Computed values

VASP (PBEsol, Makov-Payne) run on HfO2:Ti with a 3-fold VO beside the dopant (Δμ(O) = −1 eV) finished: trap depth of the first electron = 1.45 eV, optical trap depth of the first electron = 2.40 eV, U_eff = 0.344 eV, E_bind = 0.485 eV
Our DFT code (r2SCAN, Freysoldt) run on fourfold vacancy beside two Sc in Y2O3 at Δμ(O) = −2 eV finished: trap depth of the first electron = 2.00 eV, U_eff = 0.843 eV, E_bind = 0.724 eV